Calculations on trisilicon tetranitride (Si3N4) [P6_3/m] (β-Si3N4-type lattice, compressed along [2-1-10], other strains unconstrained) with r2SCAN meta-GGA yield a Si-N bond length (most elongated or least shortened bond) under a compressive strain of 0% of 1.735 Å, a Si-N bond length (most elongated or least shortened bond) under a compressive strain of 0.8% of 1.736 Å, a Si-N bond length (most elongated or least shortened bond) under a compressive strain of 2% of 1.738 Å, a Si-N bond length (most elongated or least shortened bond) under a compressive strain of 4% of 1.741 Å, a Si-N bond length (most elongated or least shortened bond) under a compressive strain of 6% of 1.745 Å and a Si-N bond length (most elongated or least shortened bond) under a compressive strain of 8% of 1.749 Å.